r2SCAN molecular dynamics gives the recoil ejection of Ti from the surface of bare TiN(111), ending in Ti (7.34 eV primary knock-on atom Ti in the topmost position, 3 Ti–N bonds to the slab, directed along the normal toward vacuum, 0.93 nm² cell, 0 K, one simulation) a kinetic energy of Ti along the surface normal at t = 9.78 fs of 6.29 eV, a kinetic energy of Ti along the surface normal at t = 21.21 fs of 4.73 eV, a kinetic energy of Ti along the surface normal at t = 34.05 fs of 4.03 eV, a kinetic energy of Ti along the surface normal at t = 45.49 fs of 3.53 eV, a kinetic energy of Ti along the surface normal at t = 60.27 fs of 2.97 eV and a kinetic energy of Ti along the surface normal at t = 73.88 fs of 2.30 eV.